First-principles data

r²SCAN gives Hg1 S4 Sb2 (space group C2/m, monoclinic) a heat of formation of -0.31 eV per atom. SevenNet-l3i5 (machine-learned potential) gives Al1 La2 (space group C2/c, monoclinic) (remark: doubtful: it relaxed to a cell whose proportions differ from the given one's by over 8%) a heat of formation of -0.26 eV per atom. PBEsol predicts that As4 Ga7 Sb3 (space group R3m, rhombohedral) has a heat of formation of -0.20 eV per atom. vdW-DF2 predicts that YSn2N3 (space group P-3m1) has a heat of formation of -0.15 eV per atom. optB88-vdW gives Al1 Cu1 Ir1 Pt1 (space group Pmmm, orthorhombic) a heat of formation of -0.52 eV per atom. HSE06 predicts that As1 Fe1 S4 (space group C2/m, monoclinic) (remark: not the ground state; doubtful: it includes the strain energy of another functional's geometry) has a heat of formation of -0.15 eV per atom. MS0 predicts that F6 Fr1 Os1 (space group R-3m, rhombohedral) has a heat of formation of -2.07 eV per atom. LDA gives Mo4Cu3Pt (space group Cmm2) (remark: doubtful: it includes the strain energy of another functional's geometry) a heat of formation of 0.10 eV per atom. PET-MAD-S 1.6 (machine-learned potential) gives Al1 Pt1 V6 (space group Pm-3, cubic) a heat of formation of -0.36 eV per atom. MACE-MPA-0 (machine-learned potential) gives Mg3Hg3Zn2O8 (space group P4mm) a heat of formation of -1.41 eV per atom. PBEsol predicts that Ag1 Ba2 O6 P1 (space group I4/m, tetragonal) has a heat of formation of -1.91 eV per atom. LDA gives Au1 Cu2 Rh1 (space group P4/mmm, tetragonal) (remark: doubtful: it relaxed to a cell whose proportions differ from the given one's by over 8%) a heat of formation of 0.08 eV per atom. HSE06 predicts that Cu1 Hf1 Pd1 Ti1 (space group P4mm, tetragonal) (remark: doubtful: it includes the strain energy of another functional's geometry) has a heat of formation of -0.42 eV per atom. HSE06 predicts that Au1 Bi1 Sn1 (space group P3m1, trigonal) has a heat of formation of 0.00 eV per atom. r²SCAN predicts that ordered AlTa0.5Nb0.5O4 (space group Immm, orthorhombic) has a heat of formation of -3.09 eV per atom. mBEEF gives Mo1 O6 Y3 (space group R-3, rhombohedral) (remark: doubtful: it includes the strain energy of another functional's geometry) a heat of formation of -3.38 eV per atom.